Computed values

- gas-phase dissociative electron attachment e⁻ + PhCN → Ph⁻ + CN, parent molecule: benzonitrile: r²SCAN-D4//ωB97X-D3(BJ) (remark: not checked against measurements) thermochemical threshold energy at 0 K 4.74 eV
- gas-phase dissociative ionization e⁻ + Si(vinyl)Cl2 → Si(vinyl)Cl⁺ + Cl + 2 e⁻: PBE0-D3(BJ)//ωB97X-D3(BJ) (remark: not checked against measurements) thermochemical threshold energy at 0 K 11.75 eV
- gas-phase dissociative electron attachment e⁻ + Mo(NtBu)2Me → Mo(NtBu)Me⁻ + NtBu: PBE0-D3(BJ)//ωB97X-D3(BJ) (remark: not checked against measurements) thermochemical threshold energy at 0 K 3.96 eV
- dipolar dissociation (DD) channel e⁻ + Ta(CF3)Cl4 → [CF3]⁻ + [TaCl4]⁺ + e⁻ (gas phase): PBE0-D3(BJ)//ωB97X-D3(BJ) (remark: not checked against measurements) thermochemical threshold energy at 0 K 7.64 eV
- electron-induced dipolar dissociation of gaseous VOF3 into O⁻ and VF3⁺: ωB97M-V//ωB97X-D3(BJ) (remark: not checked against measurements; unsure, as CCSD(T) disagrees) thermochemical threshold energy at 0 K 13.92 eV
- the gas-phase dissociative electron attachment e⁻ + AlCl(OEt) → AlCl + OEt⁻: PBE0-D3(BJ)//ωB97X-D3(BJ) (remark: not checked against measurements) thermochemical threshold energy at 0 K 1.27 eV
- gas-phase dissociative electron attachment e⁻ + SnCl4(py) → SnCl3(py)⁻ (as loosely held pieces) + Cl, py: pyridine: B2GP-PLYP-D3(BJ)//ωB97X-D3(BJ) (remark: not checked against measurements) thermochemical threshold energy at 0 K -0.30 eV
- gas-phase ion-pair formation e⁻ + GaMe2(nPr) → GaMe2⁺ + nPr⁻ + e⁻: PBE0-D3(BJ)//ωB97X-D3(BJ) (remark: not checked against measurements) thermochemical threshold energy at 0 K 9.02 eV
- gas-phase dissociative ionization e⁻ + P(tBu) → P + tBu⁺ + 2 e⁻: r²SCAN-D4//ωB97X-D3(BJ) (remark: not checked against measurements) thermochemical threshold energy at 0 K 9.04 eV
- the gas-phase dissociative electron attachment e⁻ + Si(SiH3)Cl3 → Si(SiH3)Cl2 + Cl⁻: B2GP-PLYP-D3(BJ)//ωB97X-D3(BJ) (remark: not checked against measurements) thermochemical threshold energy at 0 K 1.03 eV
- the gas-phase dissociative electron attachment e⁻ + TiF4(NCMe) → TiF3(NCMe)⁻ + F, NCMe: acetonitrile: PBE0-D3(BJ)//ωB97X-D3(BJ) (remark: not checked against measurements; a ground state's spin is unsure) thermochemical threshold energy at 0 K 4.25 eV
- O⁻ formation via the gas-phase ion-pair process SO + e → O⁻ + S⁺ + e: ωB97M-V//ωB97X-D3(BJ) (remark: not checked against measurements) thermochemical threshold energy at 0 K 14.32 eV
- gas-phase dissociative electron attachment e⁻ + Hf(NH2)3(NMe2) → Hf(NH2)2(NMe2)⁻ + NH2: r²SCAN-D4//ωB97X-D3(BJ) (remark: not checked against measurements) thermochemical threshold energy at 0 K 4.24 eV
- gas-phase dissociative electron attachment e⁻ + Ga(OEt) → Ga⁻ + OEt: B2GP-PLYP-D3(BJ)//ωB97X-D3(BJ) (remark: not checked against measurements; an atom's spin-orbit lowering may be too small; a structure keeps a stray imaginary mode) thermochemical threshold energy at 0 K 3.97 eV
- electron-attachment-induced cleavage of vapor-phase TaHCl2 into neutral TaHCl and the atomic chlorine anion: B2GP-PLYP-D3(BJ)//ωB97X-D3(BJ) (remark: not checked against measurements; a ground state's spin is unsure) thermochemical threshold energy at 0 K 1.82 eV
- the gas-phase dissociative electron attachment e⁻ + BF3(NCMe) → BF2(NCMe) + F⁻, NCMe: acetonitrile: B2GP-PLYP-D3(BJ)//ωB97X-D3(BJ) (remark: not checked against measurements) thermochemical threshold energy at 0 K 2.55 eV
- gas-phase ion-pair formation e⁻ + SeCl(NHMe) → Se(NHMe)⁺ + Cl⁻ + e⁻: PBE0-D3(BJ)//ωB97X-D3(BJ) (remark: not checked against measurements) thermochemical threshold energy at 0 K 7.24 eV
- electron-attachment-induced cleavage of vapor-phase TiI3 into neutral TiI2 and the atomic iodine anion: r²SCAN-D4//ωB97X-D3(BJ) (remark: not checked against measurements) thermochemical threshold energy at 0 K 0.11 eV
- dipolar dissociation (DD) channel e⁻ + Ir(NH2)3 → [NH2]⁻ + [Ir(NH2)2]⁺ + e⁻ (gas phase): ωB97M-V//ωB97X-D3(BJ) (remark: not checked against measurements; a ground state's spin is unsure) thermochemical threshold energy at 0 K 10.68 eV
- DEA reaction of an isolated Nb(NH2) molecule yielding Nb⁻ and neutral NH2: PBE0-D3(BJ)//ωB97X-D3(BJ) (remark: not checked against measurements; an atom's spin-orbit lowering may be too small) thermochemical threshold energy at 0 K 3.30 eV
- electron-induced dipolar dissociation of gaseous Ga(O)H into H⁻ and GaO⁺: B2GP-PLYP-D3(BJ)//ωB97X-D3(BJ) (remark: not checked against measurements) thermochemical threshold energy at 0 K 12.49 eV
- electron-attachment-induced cleavage of vapor-phase PdBr2 into neutral PdBr and the atomic bromine anion: PBE0-D3(BJ)//ωB97X-D3(BJ) (remark: not checked against measurements) thermochemical threshold energy at 0 K -1.41 eV
- electron-induced dipolar dissociation of gaseous BrNO into Br⁻ and NO⁺: PBE0-D3(BJ)//ωB97X-D3(BJ) (remark: not checked against measurements) thermochemical threshold energy at 0 K 7.55 eV
- gas-phase dissociative ionization e⁻ + GeMeI → GeMe⁺ + I + 2 e⁻: B2GP-PLYP-D3(BJ)//ωB97X-D3(BJ) (remark: not checked against measurements) thermochemical threshold energy at 0 K 9.88 eV